Formula, Symmetry, Case, Theory, Remark, Result
hexagonal Pd7B3, P6_3mc, "phosphorus substituting for boron, site fraction 1/12", LDA, -, DOS within ~0.4 eV of E_F 0.345 states/eV per atom
Zr2Ti2CrN5, I4/mmm, "neutral Cr vacancy, 50-atom cell", GGA-PBEsol, -, DOS within ~0.4 eV of E_F 0.357 states/eV per atom; spin polarisation of the electronic states near the Fermi level -1.98 %; net μ_spin per cell 9.598 μB; max. atomic spin moment m_s 2.088 μB
(001) orthorhombic NaCdAs surface, Pnma, 8.0-Å-thick slab, HSE06, -, ionization potential (IP) 3.4 eV
rhombohedral GeSb2S4, R3m, -, rev-vdW-DF2, -, length of lattice vector a 3.864 Å; unit-cell parameter c 37.73 Å
(001) tetragonal Ag4SnSe5 surface, I4/m, 10.9-Å-thick slab, r²SCAN, -, vacuum work function 5.0 eV
monoclinic Cd6SSe4Te, Cm, "neutral antisite tellurium on the selenium sublattice (site 1 of 4), 36 atoms per supercell, pure elements as reference", r²SCAN, -, formation energy 0.5 eV
cubic YAu5, F-43m, "neutral gold vacancy (6-fold site), 24-atom simulation cell", HISS, -, DOS within ~0.4 eV of E_F 0.379 states/eV per atom
monoclinic Rh2PtAl4, C2/m, -, r²SCAN, -, DOS within ~0.4 eV of E_F 0.268 states/eV per atom
monoclinic MoRuGe2, P2_1, -, LDA (VWN), -, DOS within ~0.4 eV of E_F 0.679 states/eV per atom
(100) tetragonal Ir3Zn surface, I4/mmm, 9.6-Å-thick slab, vdW-DF3-opt2, -, vacuum work function 5.6 eV
rock salt columbium carbide, Fm-3m, -, LDA, -, DOS within ~0.4 eV of E_F 0.378 states/eV per atom
TiNbV, P4/nmm, "(110) surface, 8.9 Å film", SCAN+rVV10, -, calculated band gap 0.0 eV
SrCa2Al, -, "slab cut parallel to the (110) plane, approximately 8 Å thick, indexed in the ordered unit cell, with Sc on the outermost Ca sites", r²SCAN, -, DOS within ~0.2 eV of E_F 1.271 states/eV per atom
(100) tetragonal KNa2VSe4 surface, I-42m, 11.2-Å-thick slab, GGA-PBEsol, -, ionization potential (IP) 5.6 eV
orthorhombic Hf3Ti2C5, Immm, -, r²SCAN, -, E_form -1.1 eV/atom
(10-11) hexagonal ScCo6Ge6 surface, P6/mmm, 7.5-Å-thick slab, LDA, -, calculated band gap 0.0 eV
(010) orthorhombic Ta3V2Mo3 surface, Immm, 11.2-Å-thick slab, HSE06, doubtful: it includes the strain energy of another functional's geometry, specific surface energy 2.9 J/m^2
B11 TiAg, P4/nmm, "vanadium substituting for titanium, site fraction 1/16", GGA-PBEsol, -, DOS within ~0.4 eV of E_F 0.644 states/eV per atom
(111) L12 TmIn3 surface, -, 5.3-Å-thick slab, LDA, -, vacuum work function 3.7 eV
hexagonal La3CoGa3Ge2, P-62m, -, HSE06, -, calculated band gap 0.0 eV
(010) monoclinic BaSn2Te3 surface, C2/c, 9.9-Å-thick slab, HSE06, -, ionization potential (IP) 4.4 eV
Nb3MoRu2, P4/mmm, "neutral Ru-on-Nb antisite (14-fold site), 24-atom cell, from the pure elements", SCAN, doubtful: it includes the strain energy of another functional's geometry, formation energy 1.2 eV
tetragonal AuCu2GeTe4, I-42m, "neutral copper vacancy, 32-atom simulation cell", r²SCAN, -, mean radial displacement of the defect's first coordination shell (positive outward) -0.114 Å; max. displacement of host atoms 0.126 Å
(11-20) rhombohedral ScInSe2 surface, R3m, 5.7-Å-thick slab, HSE06, -, specific surface energy 0.5 J/m^2